DFT results

Pd3Se2 in R32 by PBEsol+SOC -> N(E) within ~0.2 eV of E<sub>F</sub> 0.371 states/eV per atom
B2 NiAl in Pm-3m, -2% uniaxial strain along [110] by LDA -> minimum optical phonon frequency ω<sub>min</sub> at the Γ point (imaginary modes negative) 299.7 1/cm
GaAl3PAs3 in Cm by GFN1-xTB (tight binding) -> average volume per atom 22 A^3/atom
trigonal MgZn<sub>2</sub>O<sub>3</sub> in P3m1 by PBEsol -> c<sub>33</sub> 224.9 GPa, c<sub>44</sub> 35.55 GPa, Poisson's ratio (Voigt–Reuss–Hill average) 0.361, v<sub>L</sub> (polycrystal) 6.386 km/s, aggregate shear-wave velocity V<sub>S</sub> 2.982 km/s, Debye temperature (elastic) 438.4 K
cubic Sc<sub>3</sub>Sb in Pm-3n by PET-MAD-S 1.6 (machine-learned potential) (remark: without LO-TO splitting) -> highest-frequency Γ mode without LO–TO splitting 301 1/cm
α-KrF<sub>2</sub>, at 8 GPa by HSE06+D3 -> calculated band gap 4.9 eV
monoclinic Au<sub>3</sub>Sn<sub>4</sub> in C2/m by HSE06 -> average volume per atom 24 A^3/atom
monoclinic Cd<sub>3</sub>ZnSe<sub>3</sub>Te in Cm, -0.75% uniaxial strain along [100] by HSE06 -> calculated band gap 1.4 eV
ZrO2 in P42/nmc, +3% shear strain between [100] and [001] by HSE06 -> calculated band gap 5.7 eV [observed: unstrained ZrO2 (tetragonal, P42/nmc): band gap 5.8 eV]
trigonal Mg<sub>2</sub>HgZn<sub>3</sub>Te<sub>6</sub> in P3m1 by PBEsol -> calculated band gap 0.6 eV
B2 MnZn in Pm-3m by PBEsol -> magnetic moment per atom 1.4 μ_B/atom
rhombohedral CaZn<sub>3</sub>SeTe<sub>3</sub> in R3m, +0.8% biaxial strain in the (0001) plane by PBEsol -> energy difference ΔE with respect to the unstrained lattice 0.952 meV per atom, average in-plane stress (tensile positive) 0.639 GPa
trigonal HfMn<sub>2</sub>O<sub>6</sub> in P-31m by DD-RSH-CAM (remark: not the ground state) -> magnetic moment per atom 0.7 μ_B/atom
trigonal SrZn<sub>2</sub>N<sub>2</sub> in P-3m1 by SevenNet-0 (machine-learned potential) -> average volume per atom 14 A^3/atom
rhombohedral FrRb<sub>2</sub>Ag<sub>3</sub>Bi<sub>2</sub> in R-3m by PBEsol -> average volume per atom 35 A^3/atom
Zr2TiSSe5 in Cm, at 2 GPa by BEEF-vdW -> average volume per atom 24 A^3/atom